Computed values

| Crystal | Space group | Case | Functional | Substitution energy [eV] |
|---|---|---|---|---|
| half-Heusler MgNiSb | F-43m | Cd substituting for Mg, 1 in 8 | optPBE-vdW | 0.96 |
| ordered Na$_{0.5}$Li$_{0.5}$BaH$_3$ | No. 123 | cadmium-on-sodium substitution, 1 in 4 | r²SCAN | 1.67 |
| Y5Ge3 | P63/mcm | Au substituting for Ge, 1 in 12 | GGA-PBEsol | 0.97 |
| CuAu$_3$ | No. 12 | mercury-on-gold substitution (site 2 of 3), 1 in 24 | PET-OMAD-S (machine-learned potential) | 0.17 |
| SnZr$_2$HfSe$_8$ | No. 164 | vanadium-on-tin substitution, 1 in 4 | rVV10 | -0.47 |
| hcp ruthenium | No. 194 | substitutional gold, 1 in 36 | HSE06 | 1.43 |
| L12 Ni$_3$Pt | No. 221 | niobium-on-platinum substitution, 1 in 8 | r2SCAN+rVV10 | 0.09 |
| TaTi$_2$ZrN$_4$ | No. 10 | antimony-on-tantalum substitution, 1 in 4 | HSE06 | 6.22 |